Compound, Symmetry, System, Theory, Remark, Result
interstitial In in amorphous LaAlO3, -, electron chemical potential at midgap, r2SCAN+rVV10 on r2SCAN geometries, not checked against measurements; a learned potential made the glass, energetically favoured charge state 3 e
single In impurity atom in glassy SiOₓ with x = 1.75, -, electron chemical potential at midgap, r2SCAN meta-GGA, not checked against measurements; the glass is a bond-switching model, energetically favoured charge state 1 e
interstitial Zn in amorphous SrTiO3, -, electron chemical potential at midgap, r2SCAN+rVV10 on r2SCAN geometries, not checked against measurements; a learned potential made the glass, energetically favoured charge state 2 e
interstitial Rh in amorphous ZnSnO3, -, electron chemical potential at midgap, DD-PBE0 on r2SCAN geometries, not checked against measurements; a learned potential made the glass, energetically favoured charge state 3 e
an extra Co atom in amorphous In2O3, -, Fermi level at mid-gap, HSE06 on r2SCAN geometries, not checked against measurements; a learned potential made the glass, energetically favoured charge state 3 e
an extra Ni atom in amorphous La2Si2O7, -, Fermi level at mid-gap, HSE06 on r2SCAN geometries, not checked against measurements; a learned potential made the glass, energetically favoured charge state 1 e
interstitial Zn in amorphous La2O3, -, electron chemical potential at midgap, r2SCAN meta-GGA, not checked against measurements; a learned potential made the glass, energetically favoured charge state 2 e
SiC, F-43m, "interstitial B at the C core of the Lomer edge dislocation, Burgers vector 1/2⟨110⟩, line along ⟨110⟩, glide plane (001), core structure: 5/7 ring, one defect per 12.3 Å of line", HSE06 on r2SCAN geometries, not checked against measurements; the crystal between the cell's cores is strongly sheared, ground-state charge of the core-segregated defect with E_F at the middle of the band gap 1 e; most stable charge state in the bulk with the Fermi level at mid-gap 3 e; (+3/+2) transition level above the bulk valence band maximum for the defect in bulk material 1.39 eV; (+2/+1) transition level above the bulk valence band maximum for the defect in bulk material 1.58 eV
hexagonal AlN (aluminum nitride), "P6_3mc, No. 186", "carbon on the nitrogen sublattice at a threading mixed dislocation with b = 1/3⟨11-23⟩, Burgers vector b = 1/3⟨11-23⟩, ξ ∥ [0001], glide plane (1-100), most stable core structure found, defect spacing of 10.0 Å along the dislocation line", HSE06 on r2SCAN geometries, not checked against measurements, "ground-state charge of the core-segregated defect with E_F at the middle of the band gap -1 e; most stable charge state in the bulk with the Fermi level at mid-gap -1 e; charge transition level ε(+1/0) at the dislocation core, relative to the bulk VBM 2.38 eV; charge transition level ε(0/-1) at the dislocation core, relative to the bulk VBM 2.52 eV; (+1/0) transition level above the bulk valence band maximum for the defect in bulk material 0.68 eV; (0/-1) transition level above the bulk valence band maximum for the defect in bulk material 1.67 eV"